First-principles data

* calcium metatantalate in C2/m, no. 12: DFT (r2SCAN) mean distance from Ta to its 5 nearest neighbours 1.977 Å